Computed values

PtCuNi2Al4 (space group Amm2) was studied in MACE-MPA-0 (machine-learned potential) (remark: doubtful: it relaxed to a cell whose proportions differ from the given one's by over 8%), where its formation energy from the elements equals -0.61 eV atom⁻¹. Within LDA, CaMg2Ir (space group Cmcm) (remark: doubtful: it includes the strain energy of another functional's geometry) is found to have a formation energy from the elements of -0.32 eV atom⁻¹. Within PBEsol, MgZr2ScRu2 (space group I4mm) is found to have a formation energy from the elements of -0.40 eV atom⁻¹. Experimentally, Al2Cu (I4/mcm) has a formation enthalpy of -40.2 kJ/mol (θ). Within PBEsol, θ-Al2Cu (space group I4/mcm) is found to have a formation energy from the elements of -0.18 eV atom⁻¹. Ti2Co4AlIr (space group P4/mmm) was studied in r²SCAN-L (remark: doubtful: it includes the strain energy of another functional's geometry), where its formation energy from the elements equals -0.46 eV atom⁻¹. Within r²SCAN, La8Ga6AlTl (space group Fmm2) (remark: doubtful: it includes the strain energy of another functional's geometry) is found to have a formation energy from the elements of -0.62 eV atom⁻¹. Within vdW-DF-C09, Sr2Pt3LiSb4 (space group P-4m2) (remark: doubtful: it includes the strain energy of another functional's geometry) is found to have a formation energy from the elements of -0.75 eV atom⁻¹. Within MACE-MPA-0 (machine-learned potential), LaZrPd6 (space group P4/mmm) is found to have a formation energy from the elements of -0.82 eV atom⁻¹. Within PBEsol, ordered CsGa0.5In0.5I3 (space group P4/mmm) is found to have a formation energy from the elements of -1.08 eV atom⁻¹. SrZnSi (space group Pnma) was studied in MACE-MPA-0 (machine-learned potential), where its formation energy from the elements equals -0.38 eV atom⁻¹. ordered In0.5Al0.5Se (space group C2/c) was studied in optB86b-vdW (remark: doubtful: it includes the strain energy of another functional's geometry), where its formation energy from the elements equals -0.70 eV atom⁻¹. Within r²SCAN, ordered Mg0.5Zn0.25Cd0.25O (space group C2/m) is found to have a formation energy from the elements of -2.16 eV atom⁻¹.